Simulation summary

DFT (r2SCAN) predicts that Sb at the coincidence interface of Mo(001) with TiN(001) (one solute atom per 0.79 nm², matched at 8:9 surface cells, rotated by 45°, TiN strained by -0.7% and -0.7%) (remark: this method missed its lab check; an idealized interface, with no sites tried inside the TiN) has a ΔW_sep per solute atom (Rice-Wang), solute on the TiN fracture surface, negative for embrittlement of 1.02 eV and a ΔW_sep (solute on the TiN fracture surface) of 0.21 J/m^2.
PBEsol on rescaled r2SCAN geometries gives cleavage along the (111) plane of cubic CdSe [F4̄3m] (complementary Cd- and Se-terminated surfaces, initial interplanar distance 2.65 Å at the cleavage plane) (remark: not checked against measurements; may depend on the slab's thickness) a relaxed work of separation W_sep in the 1×1 surface cell (both surfaces combined) of 1.771 J/m^2 and a rigid W_sep (both faces together, unrelaxed) of 1.867 J/m^2.
HSE06 on r2SCAN geometries gives an O atom (bonded to 1 In and 2 Ga; 3.85 Å from the defect) at interstitial H (charge +1; as a hydroxyl; nearest metals Ga at 2.3 Å, Ga at 2.5 Å, In at 2.5 Å, Ga at 2.6 Å and Ga at 3.0 Å) in amorphous indium-gallium oxide (1:5 In:Ga) (remark: such values missed their lab check; a learned potential made the glass) a nuclear quadrupole coupling constant C_Q of ¹⁷O of 5.09 MHz.
hybrid DFT (HSE06) predicts that a technetium dopant on a silicon site in α-quartz SiO₂ [P3₂21] (charge 0, spin 1/2, about C2 symmetry, nucleus: Si with 4 O at 1.60 to 1.62 Å, 3.16 Å from the atom with the most spin, mean of 2 alike) (remark: the ground state is unsure; the isotropic part lacks core polarization) has an isotropic ²⁹Si hyperfine parameter A_iso of -1.04 MHz and a ²⁹Si dipolar hyperfine coupling T (A∥ = a_iso + 2T) of -0.71 MHz.
RPBE ΔSCF on r2SCAN+rVV10 geometries gives an N atom (in NH3, which has no bond to the surface; bonded to 3 H; accepting an H bond from N, donating an H bond to N) of reacted NH2 (turned into NH3 (with H from the slab, with no bond to the surface)) on NH-terminated TiN(111) (1 ML of NH on the sites of the next N layer) (surface coverage 1.08 nm⁻²) (remark: its lab check passed, but had no case like this; an idealized termination; other products may be lower; a charge-transfer final state, so the main line may lie higher) a BE(N 1s) relative to the Fermi edge with single-line experimental calibration of 399.67 eV and a nitrogen 1s core-electron binding energy shift (ΔCEBE) from the same level in the substrate of 2.45 eV.
r2SCAN ΔSCF on r2SCAN+rVV10 geometries gives an N atom (in C2H6N; bonded to 2 C, and to Si of the surface) of reacted Zr(NMe2)4 (split into C6H18FN3Zr (with F from the slab, with no bond to the surface) and C2H6N (on Si)) on β-Si₃N₄(0001) surface with 6.0 F and 6.0 NH per nm² (surface coverage 0.67 nm⁻²) (remark: its lab check passed, but had no case like this; other products may be lower) a N 1s binding energy (referenced to the vacuum level of the adsorbate-free surface, calibrated to one measured line) of 403.80 eV, a nitrogen 1s core-electron binding energy shift (ΔCEBE) from the same level in the substrate of 1.08 eV, a N 1s XPS shift due to initial-state effects, measured from the substrate's own peak of 0.69 eV and a final-state (screening) contribution to the N 1s binding energy shift from the substrate line of 0.39 eV.
PBEsol on HSE06 geometries predicts that a pair made of a fluorine dopant on an oxygen site and a scandium dopant on a hafnium site in ferroelectric orthorhombic HfO₂ (charge +1, spin 1/2, on the O site with 3 Hf at a mean 2.10 Å, about C1 symmetry, nucleus: O with 2 Hf at 2.14 to 2.24 Å and 1 Sc at 2.27 Å, with the most spin) (remark: a lower, rearranged state exists; the electron may be partly the host's own) has an isotropic hyperfine parameter a for ¹⁷O of -21.4 MHz, an anisotropic part b of the ¹⁷O hyperfine interaction (A∥ = a_iso + 2b) of -78.0 MHz, a quadrupolar coupling constant χ of oxygen-17 of -7.74 MHz and a Voronoi spin population of the atom of 0.525 electrons.
hybrid DFT (HSE06) predicts that a pair made of a gallium dopant on an aluminum site and an oxygen dopant on a nitrogen site in w-AlN (charge state 0, total spin 1/2, point group approx. Cs) (remark: this charge is never the stable one) has an integrated spin density summed over all Al sites of 0.15 electrons, an integrated spin density summed over all Ga sites of 0.39 electrons, an integrated spin density summed over all N sites of 0.30 electrons and an integrated spin density summed over all O sites of 0.15 electrons.
ωB97X-D3(BJ) gives gaseous ZrCl2I2 a permanent dipole moment of 0.53 D.
r2SCAN+rVV10 predicts that Ga,Sc-codoped polar orthorhombic (Pca2_1) Hf₀.₅Zr₀.₅O₂ with Ga on 3.12% and Sc on 3.12% of the cation sites and compensating vacancies on 1.56% of the O sites (fully relaxed, single Hf₁₅Zr₁₅GaScO₆₃ SQS) (remark: not checked against measurements) has a bulk modulus (Voigt–Reuss–Hill average) of 213 GPa and a Hill shear modulus, GH of 103 GPa.
r2SCAN + T-matrix predicts that the silicon interstitial in wurtzite GaN (net charge +2 e) (remark: not checked against measurements; the defect's scattering is probably a little low; a charged defect's resonance can depend on the cell's size; its structure depends on the supercell's size) has a lowest resonance frequency of phonon scattering from scattering phase shifts, sharp and broad resonances alike of 3.2 THz.
r2SCAN ΔSCF on r2SCAN+rVV10 geometries gives a surface Zn atom (bonded to F and 2 O, and to Cl of the adsorbate; 1.0 Å below the adsorbate-free surface's top heavy atom) beside reacted BCl3 (split into BCl2 (on O) and Cl (on Zn)) on wurtzite ZnO(101̄0) face after fluorination to 11.9 F atoms per nm² (surface coverage 0.75 nm⁻²) (remark: its lab check passed, but had no case like this; the surface is metastable, as it has a lower form; other products may be lower) a zinc 2p3/2 core-electron binding energy shift (ΔCEBE) from the same level in the substrate of 0.87 eV, a Zn 2p3/2 XPS shift due to initial-state effects, measured from the substrate's own peak of 0.42 eV and a final-state (screening) contribution to the Zn 2p3/2 binding energy shift from the substrate line of 0.45 eV.
DFT-PBEsol gives W on Nb's site at the 1/2⟨111⟩ edge dislocation in Nb [Im-3m] (Burgers vector 1/2⟨111⟩, line along ⟨112⟩, glide plane (110), one defect per 8.0 Å of line) (remark: the same calculation in r2SCAN missed its lab check in other metals; only the best place tried, as it's hardly bound or is repelled) a defect–dislocation interaction energy, with attraction counted as positive of -0.07 eV.
r2SCAN+rVV10 predicts that CoCp(CO)2 adsorbed on Ir(111), with a quarter layer of O in fcc hollows (2×2) (non-dissociative adsorption, θ = 0.98 nm⁻²) (remark: at best metastable, as a reacted form is lower in r2SCAN+rVV10; a bond of the surface opens) has a deformation energy of the surface of 0.80 eV, an adsorbate deformation energy of 2.40 eV and an interaction energy of adsorbate and substrate frozen in their adsorbed geometries of -5.75 eV.
DFT (r2SCAN) gives a regular Si atom (as a self-trapping site) near the interface of monoclinic HfO2(001) on amorphous SiO2 (0.6 Å from interface 1 in a-SiO₂, coordinated by 4 O) (remark: one site in one model; the carrier is trapped on other atoms nearby; involves a charge at which the stack's own anions bond to each other; the same calculation in HSE06 missed its lab check) an effective correlation energy U (negative for negative-U behavior), charge state +1 of 0.04 eV.
DFT (r2SCAN) gives a struck Se lattice atom in WSe₂ (2H polytype, bonded to 3 W, 150-atom supercell at 0 K, r2SCAN+rVV10 lattice, recoil along [0.7 0.3 -1 0.48], 31° off a bond direction, passing 0.9 Å from the Se atom 4.6 Å ahead, single trajectory at 67.5 eV recoil) (remark: not checked against measurements) a stored energy E_stored of the displacement damage after structural relaxation of 6.84 eV.
LAK ΔSCF on r2SCAN geometries gives an O atom (neighbours Ga at 1.98 Å (which has 5 O), In at 2.03 Å (4 O), In at 2.16 Å (5 O); 2.78 Å from the defect) at an O vacancy (charge +2; the missing O was bonded to 1 In and 2 Ga; nearest metals In at 2.4 Å, Ga at 2.9 Å, In at 3.3 Å, Ga at 3.4 Å and Ga at 3.5 Å) in amorphous indium-gallium oxide (1:1 In:Ga) (remark: not checked against measurements; a learned potential made the glass; includes a lasting rearrangement of the glass; without the cell's charged background, about 0.2 eV higher per unit of positive charge) an O 1s chemical shift in binding energy, referenced to the average of all O sites in the defect-free film of 0.03 eV.
DFT (r2SCAN) gives O_Sb substitutional defect at a 30° Shockley partial with Al core in cubic AlSb [F4̄3m] (Burgers vector 1/6⟨112⟩, line along ⟨110⟩, glide plane (111), core structure: glide set, with its core atoms paired along the line, one defect per 17.5 Å of line) (remark: not checked against measurements) a (+1/-1) transition level above the bulk valence band maximum for the defect in bulk material of 0.53 eV.
DFT (r2SCAN) predicts that a freestanding [110]-oriented nanowire, 0.96 nm in diameter, of cubic RuSi [Pm3̄m] (24 atoms/cell, cell formula Ru₁₂Si₁₂) has a N_broken/N_bulk for bonds no longer than 3.03 Å in the ideal cut of 27 % and a ratio of undercoordinated to total atoms Nuc/N_tot for the ideal bulk truncation of 75 %.
BEEF-vdW on rescaled rev-vdW-DF2 geometries gives N penetration into Pt(111) (adsorbed nitrogen at 10.6 atoms per nm² (5 per cell), only the most loosely bound atom leaving the adlayer, from its most favorable surface site to its most favorable site at most 2.15 Å below the surface) (remark: not checked against measurements; metastable, as a structure with two adatoms bonded lies lower) an overall barrier height excluding zero-point energy of 1.45 eV.
hybrid DFT (HSE06) gives a chromium dopant on a lanthanum site in hexagonal La₂O₃ (charge -2, spin 5/2, about C1 symmetry, nucleus: La with 7 O at 2.39 to 2.76 Å, 5.4 Å from the atom with the most spin) (remark: hardly checked against measurements for such a metal; this charge is never the stable one; the ground state is unsure; the isotropic part lacks core polarization) a smallest-magnitude principal value of the HFC tensor A(¹³⁹La) of 2.15 MHz, a lanthanum-139 principal hyperfine constant A2 (second largest in magnitude) of 2.20 MHz and a largest-magnitude principal value of the HFC tensor A(¹³⁹La) of 2.97 MHz.
r2SCAN+rVV10 gives the tetragonal P42/nmc phase of HfO₂ with Sr on 3.12% of the cation sublattice, 1.56% of O sites vacant for charge compensation and a further 3.12% vacant without compensation (fully relaxed, single Hf₃₁SrO₆₁ SQS) (remark: this method missed its lab check; the tetragonal cell is distorted, and is tetragonal only on average) an average low-frequency dielectric constant at constant strain of 28.0, a smallest principal component of the clamped static dielectric tensor of 21.2, a middle eigenvalue of the static dielectric tensor at fixed strain of 28.6 and an ε_max^S (static, largest principal value) of 34.1.
RPBE predicts that Zn diffusion along the Σ5 (310)[001] symmetric tilt grain boundary in bcc Mo (remark: the same calculation in r2SCAN missed its lab check) has a Q along [001] (formation + migration) of 2.27 eV, a Q along [13̄0] (formation + migration) of 2.27 eV, an activation energy difference relative to bulk diffusion, along the easiest direction of -1.64 eV and an activation enthalpy of s·δ·Dgb relative to volume diffusion, lowest-energy direction of -1.95 eV.
PBE0-D3(BJ) predicts that the gas-phase reaction Rh(OAc)3 + H2 → RhH(OAc)2 + AcOH (remark: not checked against measurements; oxidative addition wasn't searched) has a ΔS^‡ of the elementary step at 298 K and 1 bar, vs. separated reactants of -88 J/(mol K).